At the r2SCAN0 level, Mn₂ZrO₆ (P3̄1m, no. 162) (remark: not the ground state) shows a theoretical band-gap energy of 4.56 eV.
According to r2SCAN+SOC, ordered Sn₀.₁₂₅Ge₀.₂₅Si₀.₆₂₅ (Pmm2, no. 25) has a theoretical band-gap energy of 0.42 eV.
At the DFT (LDA) level, TlLi₂SbO₄ (I4̄2m, no. 121) shows a theoretical band-gap energy of 1.53 eV.
At the HSEsol level, CrSi2-type TaGe₂ shows a theoretical band-gap energy of 0.00 eV. Measurements on it find a band gap of 0 eV (C40, a metal, no gap).
According to DFT-HSE06, Ta3WCo2 (Fmm2) (+1.5% biaxial strain in the (001) plane) has a theoretical band-gap energy of 0.00 eV.
At the DFT-PBEsol level, CuTe₂S (Cm, no. 8) shows a theoretical band-gap energy of 0.00 eV.
According to DFT-PBEsol, MgYScAl (F-43m) has a theoretical band-gap energy of 0.00 eV.
At the HSE03 level, Cd₂HgTeSe₂ (Cm, no. 8) shows a theoretical band-gap energy of 0.24 eV.
According to DFT-HSE06, Cd₅MgS₆ (Cm, no. 8) (-2.4% isotropic strain within the (010) plane) has a theoretical band-gap energy of 2.41 eV.
At the DFT-HSE06 level, TlKBr₂ (P4/mmm, no. 123) shows a theoretical band-gap energy of 3.22 eV.
At the DFT-PBEsol level, Fe₂Pt₅Pd (I4/mmm, no. 139) (remark: not the ground state) shows a theoretical band-gap energy of 0.00 eV.
According to SOGGA11-X, orthorhombic VInO₄ (+2.25% [010]/[001] shear strain) has a theoretical band-gap energy of 6.99 eV.
According to optB88-vdW, Zn₃Hg₄Se₂Te₅ (R3m, no. 160) has a theoretical band-gap energy of 0.00 eV.
At the TASK level, zinc-blende ZnSe (+4.5% strain applied along the [110] axis) shows a theoretical band-gap energy of 2.65 eV. Measurements on unstrained ZnSe (zincblende, F-43m) find a band gap of 2.67 eV.
According to DFT (LDA), KNa2SbO4 (I-42m) has a theoretical band-gap energy of 2.73 eV.
At the DFT-HSE06 level, InLuP₂O₈ (I4̄m2, no. 119) shows a theoretical band-gap energy of 5.49 eV.